First-principles data

GaN(0001) covered with ¾ Cl per top-layer Ga, recoil ejection of GaCl from the surface, E_kick = 8.724 eV away from the surface along its normal, on GaCl as a whole incl. bridging ligands, single run, 3 Ga-N, 1 Ga-Cl and 1 Cl-Ga anchoring bonds, Ga 2.12 Å below the topmost atom, 1.05 nm² cell, 0 K, fragment tracked as kicked atoms with attached ligands, dissociated ones removed by r2SCAN molecular dynamics (remark: may be off, as the trajectory didn't conserve energy well) => force pulling the departing fragment back (at 14.48 fs) 4.57 eV/Å, force pulling the departing fragment back (at 30.21 fs) 5.06 eV/Å, force pulling the departing fragment back (at 49.86 fs) 2.82 eV/Å, force pulling the departing fragment back (at 75.12 fs) 1.54 eV/Å, force pulling the departing fragment back (at 106 fs) 1.03 eV/Å, force pulling the departing fragment back (at 148.1 fs) 0.38 eV/Å
HfO2(-111) (monoclinic), bare then modified, O ⟶ 2 F at 0.8 nm⁻², recoil ejection of HfF2 from the surface, 21.24 eV recoil along the outward surface normal applied to HfF2 as a unit, bridging ligands included, 5 Hf-O and 3 F-Hf surface bonds, Hf 1.23 Å beneath the topmost atom, 1.31 nm² supercell, T = 0 K, single MD trajectory, fragment taken as the kicked atoms with any ligands carried along, less any that detached by r2SCAN molecular dynamics => force pulling the departing fragment back (at 13.52 fs) 8.03 eV/Å, force pulling the departing fragment back (at 26.99 fs) 7.79 eV/Å, force pulling the departing fragment back (at 41.92 fs) 5.73 eV/Å, force pulling the departing fragment back (at 57.28 fs) 3.61 eV/Å, force pulling the departing fragment back (at 76 fs) 5.83 eV/Å, force pulling the departing fragment back (at 100.72 fs) 2.31 eV/Å
bare (-111)-oriented monoclinic ZrO2 surface, recoil ejection of Zr from the surface, kick along the outward normal to the Zr atom, which has 6 Zr-O bonds to the surface and lies 0.90 Å below the highest atom, 1.33 nm² cell at 0 K, one trajectory after a recoil of 18.23 eV, the departing fragment being the kicked atoms with any ligands that hung on them, less any that have broken away by r2SCAN molecular dynamics => force pulling the departing fragment back (at 104.51 fs) 3.00 eV/Å, force pulling the departing fragment back (at 140.74 fs) 1.20 eV/Å, force pulling the departing fragment back (at 179.33 fs) -0.04 eV/Å, force pulling the departing fragment back (at 222.34 fs) 0.93 eV/Å